Simulation summary

| crystal | symmetry | case | observed | method | remark | result |
|---|---|---|---|---|---|---|
| C2H6N4Se2 | P21/c, monoclinic | under biaxial strain of +0.5% in the (001) plane | - | DD-RSH-CAM | - | calculated minimum direct band gap 3.042 eV |
| MgCdHgSe3 (magnesium cadmium mercury selenide) | C2221, orthorhombic | - | - | MN12-SX | - | calculated minimum direct band gap 1.495 eV |
| BiSbSi2O7 | C2 | - | - | GW (G0W0@r2SCAN) | - | calculated minimum direct band gap 3.880 eV; 50th-percentile optical transition energy 9.300 eV |
| LuSF | R-3m, rhombohedral | +3.38% shear, axes [0001] and [11-20] | - | DD-PBE0 | - | calculated minimum direct band gap 4.758 eV |
| Mg2Zn3SeSTe3 | C2221, orthorhombic | - | - | GW (G0W0@r2SCAN) | - | calculated minimum direct band gap 2.966 eV |
| Ag6TeO6 | R-3, rhombohedral | - | - | evGW0@PBEsol | - | calculated minimum direct band gap 1.745 eV |
| InGaSTe | R3m, rhombohedral | - | - | HSE06+D3(BJ) | - | calculated minimum direct band gap 1.359 eV |
| Sn2BeCd3Se6 (tin beryllium cadmium selenide) | P3m1, trigonal | - | - | B3LYP | - | calculated minimum direct band gap 1.519 eV |
| C10H8Br2Cl2N2Pt | P-1, triclinic | under 1 GPa | - | r2SCANh | - | calculated minimum direct band gap 3.002 eV |
| Ba2Pb4HfO8 | I4/mmm | at 9 GPa | - | DFT-LDA | - | calculated minimum direct band gap 0.871 eV |
| Cd5BeS3Te3 | Cm, monoclinic | under biaxial strain of -3.6% in the (001) plane | - | HSE06 hybrid DFT | - | calculated minimum direct band gap 1.544 eV |
| cubic GaSb | - | - | band gap 0.68 eV (300 K) | DFT-LDA | doubtful: the gap is so narrow that the bands may be crossed or inverted | calculated minimum direct band gap 0.070 eV |